Simulation summary

Compound	Theory	Remark	E$_{m}$(Ge_Rh–V_Rh) [eV]
Ge diffusion in bulk Rh	r²SCAN	this method missed its lab check	1.48